r²SCAN predicts that Zn$_{4}$Sn$_{4}$PNAs$_{6}$ (P1) (remark: doubtful: it includes the strain energy of another functional's geometry) has an excess enthalpy over a mechanical mixture of C2 Zn$_{2}$Sn$_{2}$PAs$_{3}$ and C2 Zn$_{2}$Sn$_{2}$NAs$_{3}$ of 14.65 meV atom⁻¹.